DFT results

r²SCAN+rVV10 gives AlBN2 (Pmm2) (under 8 GPa) a distance from aluminum to the furthest atom in its first coordination sphere of 1.802 Å and a volume change of -12.55 %.
r2SCAN gives AlOZr3 (Cmcm) (biaxially strained by +0.5% in the (001) plane) a distance from aluminum to the furthest atom in its first coordination sphere of 2.927 Å and a strain along the (001) plane normal of -0.381 %.